{"formula": "trigonal ordered Ba₀.₅Ca₀.₅AgAs", "sg": "P-3m1, No. 164", "xc": "PBEsol+D3(BJ)", "bulk modulus [GPa]": 64}
{"formula": "cubic intermetallic MoNi₇", "sg": "Fm-3m, No. 225", "case": "lead on the molybdenum site (Pb(Mo)), 1 in 4", "xc": "DFT (r2SCAN)", "density of states within about 0.4 eV of the Fermi level [states/eV per atom]": 1.082, "spin polarisation near the Fermi level [%]": -41.11, "largest spin moment on one atom [μB]": 0.975}
{"formula": "TiNi2", "sg": "P63/mmc", "case": "(10-10) surface, 12.2 Å film", "xc": "r²SCAN+rVV10", "density of states within about 0.2 eV of the Fermi level [states/eV per atom]": 1.254}
{"formula": "Ca2MgCu4Si3", "sg": "P-4m2", "case": "Bi substituting for Si (4-fold site), 1 in 12", "xc": "hybrid DFT (HSE06)", "density of states within about 0.4 eV of the Fermi level [states/eV per atom]": 0.319}